First-principles data

At the LDA level, ordered Sr₂.₅Ca₀.₅Cd₂ (P4/mmm) ((001) plane strained biaxially by -2%) shows a density of states within about 0.2 eV of the Fermi level of 0.774 states/eV per atom.
According to r2SCAN, CaCu2O3 (Cmmm) has an energy of formation of -1.5 eV/atom.
According to r2SCAN, Mg2 O6 Ti1 Zr1 (P4/mmm) (remark: doubtful) has a hole mass (harmonic mean over directions) of 1.625 m_e.
At the WC level, PtPd3Fe4 (I4/mmm) (spins ferromagnetic) shows a calculated band gap of 0.0 eV.
At the WC level, ZnSe (Fm-3m) shows a density of states within about 0.2 eV of the Fermi level of 0.351 states/eV per atom and a mean Fermi velocity of 4.883 10⁵ m/s.
At the mBEEF level, Br1 Ca2 N2 (C2/c) (remark: doubtful: it includes the strain energy of another functional's geometry) shows an energy of formation of -1.2 eV/atom.
At the HSE06 level, C1 In6 N2 (C2/m) shows an energy of formation of 0.5 eV/atom.
According to r2SCAN, Ru6Cu2IrCo6 (Cm) (-0.8% uniaxial strain along [001]) (remark: not the ground state; doubtful: two programs disagree under PBEsol) has a net moment of 1.1 μB/atom.
At the PBEsol level, Cl1 La1 Ni1 O6 (P312) (remark: not the ground state) shows a bulk modulus of 146 GPa.
According to PBEsol, Ag1 Ca1 Si2 Zn1 (C2) has an energy of formation of -0.4 eV/atom.
According to HSE06+D3(BJ), Hf1 Se1 Te5 Zr1 (Pm) has a calculated band gap of 0.0 eV.
According to PBEsol, Zn2InSb2 (I4/mmm) has a density of states within about 0.2 eV of the Fermi level of 0.346 states/eV per atom.
According to PBEsol, S6 Se1 Sn7 (R-3) has an energy of formation of -0.5 eV/atom.
According to PBEsol, Co6 Cu2 Fe1 Ni1 (Amm2) has a net moment of 1.2 μB/atom.
At the vdW-DF3-opt2 level, ZnAl2C (R-3m) (remark: doubtful: it includes the strain energy of another functional's geometry) shows an energy of formation of 0.1 eV/atom.
According to PBEsol, Li2HgGeS2Se2 (Fmm2) (+1% biaxial strain in the (001) plane) (remark: doubtful) has a hole mass (harmonic mean over directions) of 0.483 m_e.